{"formula": "a free-standing (0001) film of 7 cation layers cut from wurtzite (P63mc) GaN", "case": "2×2 cell, with 3 × (OH⁻ added on the positive face and H⁺ added on the negative face), doped with 1 Sc for Ga per 35 Å² cell, dopants in the middle layers", "xc": "r2SCAN+rVV10", "remark": "not checked against measurements", "solution energy (taking up rock-salt ScN and giving off wurtzite GaN) [eV per Sc]": 1.225}